hybrid DFT (HSE06) predicts that an arsenic-on-gallium antisite next to beryllium incorporated on the gallium sublattice in GaAs (charge 0, spin 1/2, about Cs symmetry, nucleus: As with 4 As at 2.52 to 2.58 Å, part of the defect, 2.58 Å from the atom with the most spin) (remark: the isotropic part lacks core polarization; in a test radical the isotropic part was over 25% off the all-electron value) has an A_iso(⁷⁵As) of 2821 MHz and a ⁷⁵As anisotropic hyperfine constant b (A∥ = a + 2b) of 3.75 MHz.